Calculated properties

## SiGe (P3m1), at 6 GPa
Tersoff (force field) results
lowest optical phonon at the zone centre (negative if imaginary): 71.90 cm⁻¹

## Mg3InGaO6 (R3m)
r²SCAN results
lowest optical phonon at the zone centre (negative if imaginary): 64.14 cm⁻¹
mean electronic relative permittivity: 3.327
long-wavelength refractive index (mean over directions): 1.824
birefringence (extraordinary less ordinary index): -0.053